According to r2SCAN, KScSiO₄ [P6₃, hexagonal] has an electron effective mass of 0.55 m_0.
According to r2SCAN, Al₃NPSb [Cm, monoclinic] (+0.5% [100] uniaxial strain) has a density of states within about 0.2 eV of the Fermi energy of 0.134 states/eV per atom, a ΔE vs. the undeformed cell of 0.245 meV per atom and a uniaxial stress σ (positive in tension) of 0.810 GPa.